compound & symmetry & method & remark & G$_{H}$ [GPa] & Hill Young's modulus E$_{H}$ [GPa] & elastic stiffness constant C$_{11}$ [GPa] & elastic stiffness constant C$_{12}$ [GPa] & elastic stiffness constant C$_{13}$ [GPa] & elastic stiffness constant C$_{33}$ [GPa] \\
\hline
La$_{2}$Rh$_{4}$CuBi$_{3}$ intermetallic & P$\bar{4}$m2 & MACE-MPA-0 (machine-learned potential) & doubtful: it relaxed to a cell whose proportions differ from the given one's by over 8% & 18.44 & 51.90 & 111.8 & 75.19 & 87.61 & 115.1 \\